{"compound": "Ra5MoN5", "space_group": "C2/m", "method": "r2SCAN+rVV10, from the elastic constants", "longitudinal sound speed of a polycrystal [km/s]": 2.71, "shear sound speed of a polycrystal [km/s]": 1.47, "Debye temperature from the elastic constants [K]": 157}
{"compound": "Hg2ZnSe3", "space_group": "Imm2", "method": "r2SCAN+rVV10, from the elastic constants", "longitudinal sound speed of a polycrystal [km/s]": 3.30, "shear sound speed of a polycrystal [km/s]": 1.51, "Debye temperature from the elastic constants [K]": 168}
{"compound": "Hg4ZnS5", "space_group": "R3m", "method": "r2SCAN, from the elastic constants", "longitudinal sound speed of a polycrystal [km/s]": 3.46, "shear sound speed of a polycrystal [km/s]": 1.54, "Debye temperature from the elastic constants [K]": 176}
{"compound": "LiNiVO4", "space_group": "Imma, No. 74", "method": "r2SCAN+U, from the elastic constants", "longitudinal sound speed of a polycrystal [km/s]": 7.34, "shear sound speed of a polycrystal [km/s]": 4.05, "Debye temperature from the elastic constants [K]": 626}
{"compound": "rutile FeF2", "space_group": "P42/mnm, No. 136", "method": "r2SCAN+U, from the elastic constants", "longitudinal sound speed of a polycrystal [km/s]": 6.02, "shear sound speed of a polycrystal [km/s]": 2.84, "Debye temperature from the elastic constants [K]": 401, "observed": "Debye temperature = 298 K (powder, bulk sample, from Mössbauer data, Mössbauer spectroscopy)"}
{"compound": "Al2Si2O7", "space_group": "P21/c, No. 14", "method": "r2SCAN, from the elastic constants", "longitudinal sound speed of a polycrystal [km/s]": 9.11, "shear sound speed of a polycrystal [km/s]": 5.23, "Debye temperature from the elastic constants [K]": 789}
{"compound": "InGeTe", "space_group": "R-3m", "method": "r2SCAN+rVV10, from the elastic constants", "longitudinal sound speed of a polycrystal [km/s]": 3.11, "shear sound speed of a polycrystal [km/s]": 1.83, "Debye temperature from the elastic constants [K]": 188}
{"compound": "monoclinic Ag3VO4", "method": "r2SCAN, from the elastic constants", "longitudinal sound speed of a polycrystal [km/s]": 3.75, "shear sound speed of a polycrystal [km/s]": 1.45, "Debye temperature from the elastic constants [K]": 197}